{"compound": "amorphous InGaZnO4 quenched at 3 K/ps", "system": "Zn atom (bonded to 4 O; 3.46 Å from the defect) at an O vacancy (charge +2; the missing O was bonded to 2 In and 1 Zn; nearest metals In at 2.2 Å, Zn at 2.5 Å, Ga at 2.9 Å, In at 3.4 Å and Zn at 3.5 Å)", "method": "HSE06 on r2SCAN geometries", "remark": "such values missed their lab check; a learned potential made the glass", "quadrupole coupling C_Q of ⁶⁷Zn [MHz]": -30.7}
{"compound": "a-SiO2 (4.1 OH/nm²)", "system": "SiH3(NSi2H6) adsorbed, in-plane cell area 1.45 nm²", "method": "r2SCAN+rVV10", "remark": "not checked against measurements; one patch of a glass that a learned potential made; the slab has a lower form", "molecular adsorption energy (negative if bound) [eV]": -0.69}
{"compound": "pristine ruthenium (0001) substrate", "system": "surface Ru atom (bonded to 9 Ru, and to Cl of the adsorbate; level with the adsorbate-free surface's top heavy atom; one of 5 alike) beside the adsorbed product of the step SiH2Cl* → SiH2* + Cl* (earlier: SiH2Cl2 dissociates at its bond to Cl), adsorbed at an areal density of 0.99/nm²", "method": "r2SCAN ΔSCF on r2SCAN+rVV10 geometries", "remark": "its lab check passed, but had no case like this; two H had left the Si atom beforehand, which the equation doesn't show; the product may have lower forms", "core-level Ru 3d5/2 binding energy (from the Fermi level, calibrated to one measured line) [eV]": 279.72, "core-level Ru 3d5/2 binding-energy shift (relative to the substrate's own line) [eV]": -0.27, "initial-state part of the Ru 3d5/2 shift (relative to the substrate's own line) [eV]": -0.22, "final-state (screening) part of the Ru 3d5/2 shift (relative to the substrate's own line) [eV]": -0.05}
{"compound": "HfO2 in the polar orthorhombic Pca2_1 phase", "system": "(101)-oriented film under -1% epitaxial (biaxial) strain, coherent switching by the shift-across (SA) path through Pbcm", "method": "r2SCAN+rVV10", "remark": "not checked against measurements", "switching barrier [meV per formula unit]": 159.6, "spontaneous polarization (half the charge switched along c) [μC/cm²]": 67.3, "spontaneous polarization (normal to the film) [μC/cm²]": 48.9}